{"formula": "SbTaO4", "sg": "I41/a", "xc": "WC", "remark": "without LO-TO splitting", "top zone-centre optical mode [cm-1]": 776}
{"formula": "Zn7S3Te4", "sg": "Imm2", "case": "+1.5% shear strain between [001] and [100]", "xc": "DFT-r2SCAN", "remark": "without LO-TO splitting", "top zone-centre optical mode [cm-1]": 322}